LaIr3Be2 (P6/mmm) / r²SCAN / theoretical density: 13.49 g/cm3 / energy relative to the most stable decomposition products: -1 meV per atom / atomisation energy per atom: 6.18 eV/atom / density of states at the Fermi level: 0.49 per eV per atom
Mn2FeSi (F-43m) / PBE / theoretical density: 7.38 g/cm3 / energy relative to the most stable decomposition products: -29 meV per atom / atomisation energy per atom: 4.67 eV/atom / density of states at the Fermi level: 0.14 per eV per atom
YTi2Ga4 (I4/mmm) / r²SCAN / theoretical density: 6.22 g/cm3 / energy relative to the most stable decomposition products: 24 meV per atom / atomisation energy per atom: 4.16 eV/atom / density of states at the Fermi level: 0.51 per eV per atom
Li2MnSiO4 (Pm) / r2SCAN+U / theoretical density: 3.13 g/cm3